## Ag7Nb(SO4)6 (R-3)
DFT-r2SCAN results
m*_DOS (electrons): 17 mₑ
effective density of states in the conduction band at 300 K: 1.8e+21 per cm³
energy separation between the two lowest conduction bands: 0.00 eV
hole effective mass m_p*: 8.1 mₑ
density-of-states mass m_d* for holes: 14 mₑ
300 K effective density of valence-band states N_V: 1.3e+21 per cm³

## Ba11GaSb9 (Iba2)
r2SCAN+rVV10 results
V/N: 38.9 A^3/atom

## Y5Ga2B8 (P4/mbm)
DFT-r2SCAN results
unscreened Drude plasma energy: 2.59 eV
lowest unscreened intraband plasma energy over electric-field directions: 2.23 eV
energy of the lowest plasmon mode: 16.80 eV
fraction of incident sunlight absorbed by an opaque specimen: 49 %
visible transmittance T_vis at a film thickness of 10 nm: 30 %
hyperbolic window width: 0.00 eV

## V6Mo5Fe (Immm)
DFT-r2SCAN results
calculated band gap E_g: 0.00 eV

## Ca3IrGe3 (Cmcm)
DFT-r2SCAN results
formation enthalpy: -0.72 eV atom⁻¹

## Ta3PdAg (I4mm)
DFT-r2SCAN results
average net Bader charge per Ta atom: 0.45 e
average net Bader charge per Pd atom: -0.85 e
average net Bader charge per Ag atom: -0.52 e

## RbGaTe2 (I4/mcm)
r2SCAN+rVV10 results
magnitude of e²qQ/h at the Ga site: 6.47 MHz
highest pure quadrupole resonance frequency of gallium: 3.24 MHz
V_zz(Te): -38.7 ×10²¹ V/m²
η_Q(Te): 0.61

## CuAu-ordered CuInSe2
r2SCAN+rVV10 results
elastic constant C11: 104 GPa
elastic constant C12: 35.9 GPa
elastic constant C13: 55.7 GPa
elastic constant C33: 82.9 GPa
elastic constant C44: 31.6 GPa
elastic constant C66: 13.1 GPa

## ZrMo3 (P4/mmm)
DFT-r2SCAN results
real part of the relative permittivity at 633 nm: -5.9
imaginary part of the dielectric constant at a wavelength of 633 nm: 26

## Ag5O2(PO4)2 (P-1)
DFT-r2SCAN results
elastic constant C24: 20.0 GPa
elastic constant C25: -9.8 GPa
elastic constant C26: 43.1 GPa
elastic constant C34: 15.0 GPa
elastic constant C35: -39.0 GPa
elastic constant C36: 16.6 GPa

## La2Pd4Zn3In (P-4m2)
DFT-r2SCAN results
unscreened Drude plasma energy: 4.26 eV
lowest unscreened intraband plasma energy over electric-field directions: 3.70 eV
energy of the lowest plasmon mode: 11.13 eV
Q_LSP (−ε′/ε″) at 633 nm: 0.61
fraction of incident sunlight absorbed by an opaque specimen: 34 %
visible transmittance T_vis at a film thickness of 10 nm: 35 %

## C14H11NO (P21)
r2SCAN+rVV10 results
number of electrons in occupied 2p states per N atom: 3.6
normalized first moment of the occupied N 2p projected density of states about the VBM: -3.69 eV